Computed values

compound	symmetry	case	method	V/N [Å³/atom]
AgCd2GaTe4	No. 121	(001) in-plane biaxial strain of -0.5%	PET-OMAD-S (machine-learned potential)	32